Calculated properties

Crystal	Case	Method	Remark	Isotropic component of the aluminum-27 hyperfine interaction [MHz]	²⁷Al dipolar hyperfine coupling b (A∥ = a_iso + 2b) [MHz]
wurtzite aluminium nitride	V_N-Be_Al associate, charge +1, spin 1/2, about Cs symmetry, nucleus: Al with 3 N at 1.84 to 1.85 Å, with the most spin, mean of 2 alike	r²SCAN on HSE06 geometries	the isotropic part lacks core polarization	107	15.5
α-aluminum(III) oxide	Rh_Al center, charge +1, spin 1/2, about C1 symmetry, nucleus: Al with 6 O at 1.83 to 2.01 Å, 2.84 Å from the atom with the most spin	DD-PBE0 on HSE06 geometries	the isotropic part lacks core polarization	5.35	1.02